Calculated properties

[r²SCAN+SOC] Sr₂CaAg₃ in No. 164, (10-10)-oriented surface, film 13.9 angstroms in thickness: density of states within about 0.2 eV of the Fermi level = 0.780 states/eV per atom